DFT results

gas-phase reaction RuF4 → RuF3 + F by PBE0-D3(BJ) (remark: not checked against measurements) → bond dissociation enthalpy, ΔH_298 341.7 kJ/mol, ΔS of reaction at T = 298 K and p = 1 bar 141 J/(mol K)
gas-phase reaction SnMe3(OMe) → SnMe3 + OMe by PBE0-D3(BJ) (remark: not checked against measurements) → bond dissociation enthalpy, ΔH_298 321.1 kJ/mol, ΔS of reaction at T = 298 K and p = 1 bar 157 J/(mol K)
the gas-phase reaction RhCl2 → RhCl + Cl by ωB97M(2)//PBE0-D3(BJ) (remark: not checked against measurements; spin-orbit coupling is treated only roughly) → bond dissociation enthalpy, ΔH_298 311.1 kJ/mol
gas-phase reaction Ni(triaz)2 → Ni(triaz) + triaz, triaz: 1,3-diisopropyltriazenido by ωB97M-V//PBE0-D3(BJ) (remark: not checked against measurements; a ground state's spin is unsure) → bond dissociation enthalpy, ΔH_298 331.9 kJ/mol, ΔG_rxn at 298 K and 1 bar 261 kJ/mol, ΔG_rxn at 500 K and 1 bar 212 kJ/mol, ΔG_rxn at 700 K and 1 bar 163 kJ/mol
gas-phase reaction TiCl(NH2)3 → Ti(NH2)3 + Cl by PBE0-D3(BJ) → bond dissociation enthalpy, ΔH_298 436.5 kJ/mol, ΔS of reaction at T = 298 K and p = 1 bar 144 J/(mol K)
gas-phase reaction BH3(py) → BH3 + pyridine, py: pyridine by ωB97M-V//PBE0-D3(BJ) (remark: this method missed its lab check) → bond dissociation enthalpy, ΔH_298 136.6 kJ/mol, ΔG_rxn at 298 K and 1 bar 95 kJ/mol, ΔG_rxn at 500 K and 1 bar 66 kJ/mol, ΔG_rxn at 700 K and 1 bar 37 kJ/mol
gas-phase reaction RuCp(SiH3)(CO)2 → RuCp(SiH3)(CO) + CO by ωB97M(2)//PBE0-D3(BJ) (remark: this method missed its lab check) → bond dissociation enthalpy, ΔH_298 182.2 kJ/mol
gas-phase reaction LaCp3(OH2) → LaCp3 + H2O by ωB97M-V//PBE0-D3(BJ) (remark: not checked against measurements) → bond dissociation enthalpy, ΔH_298 57.0 kJ/mol, ΔG_rxn at 298 K and 1 bar 23 kJ/mol, ΔG_rxn at 500 K and 1 bar -1 kJ/mol, ΔG_rxn at 700 K and 1 bar -24 kJ/mol
gas-phase reaction GeHI3 → GeI3 + H by r²SCAN-D4//PBE0-D3(BJ) → bond dissociation enthalpy, ΔH_298 274.1 kJ/mol
gas-phase reaction Rh(allyl)(cod) → Rh(cod) + allyl, cod: 1,5-cyclooctadiene by ωB97M-V//PBE0-D3(BJ) (remark: not checked against measurements) → bond dissociation enthalpy, ΔH_298 308.4 kJ/mol, ΔG_rxn at 298 K and 1 bar 251 kJ/mol, ΔG_rxn at 500 K and 1 bar 210 kJ/mol, ΔG_rxn at 700 K and 1 bar 171 kJ/mol
gas-phase reaction SeMe(OSiMe3) → SeMe + OSiMe3 by r²SCAN-D4//PBE0-D3(BJ) (remark: not checked against measurements) → bond dissociation enthalpy, ΔH_298 255.4 kJ/mol
gas-phase reaction ZnCl2(thf) → ZnCl2 + THF, thf: tetrahydrofuran by ωB97M-V//PBE0-D3(BJ) (remark: not checked against measurements) → bond dissociation enthalpy, ΔH_298 74.5 kJ/mol, ΔG_rxn at 298 K and 1 bar 33 kJ/mol, ΔG_rxn at 500 K and 1 bar 3 kJ/mol, ΔG_rxn at 700 K and 1 bar -27 kJ/mol
gas-phase reaction Sc(dmap)3 → Sc(dmap)2 + dmap, dmap: 1-dimethylamino-2-propoxo by PBE0-D3(BJ) (remark: not checked against measurements; the functionals disagree widely) → bond dissociation enthalpy, ΔH_298 485.1 kJ/mol, ΔS of reaction at T = 298 K and p = 1 bar 239 J/(mol K)
gas-phase reaction WCp(CO)2(NO) → W(CO)2(NO) + Cp by PBE0-D3(BJ) (remark: not checked against measurements) → bond dissociation enthalpy, ΔH_298 545.5 kJ/mol, ΔS of reaction at T = 298 K and p = 1 bar 216 J/(mol K)
gas-phase reaction OsCp2 → OsCp + Cp by r²SCAN-D4//PBE0-D3(BJ) (remark: not checked against measurements) → bond dissociation enthalpy, ΔH_298 624.7 kJ/mol
gas-phase reaction In(tfac) → In + tfac, tfac: trifluoroacetylacetonato by r²SCAN-D4//PBE0-D3(BJ) (remark: not checked against measurements; spin-orbit coupling is treated only roughly) → bond dissociation enthalpy, ΔH_298 388.4 kJ/mol